Simulation summary

RuIr in P4/mmm, (110) facet, 11.4 Å thin film | r2SCAN meta-GGA (remark: doubtful: it includes the strain energy of another functional's geometry) | surface energy γ: 3.33 J m-2
ordered Hf0.4Zr0.6N in C2/m, neutral hafnium monovacancy, 30-atom supercell | r2SCAN meta-GGA | near-Fermi-level density of states (DOS, window half-width ≈ 0.4 eV): 0.253 states/eV per atom
ZnCdNi4O8 in F-43m | WC (remark: doubtful: it includes the strain energy of another functional's geometry) | enthalpy of mixing ΔH_mix from the Fd-3m end members CdNi2O4 and ZnNi2O4: 12.85 meV/atom
SnPbSTe in Cm, (010) facet, 4.4 Å thin film | HSE06 hybrid DFT | calculated band gap: 1.81 eV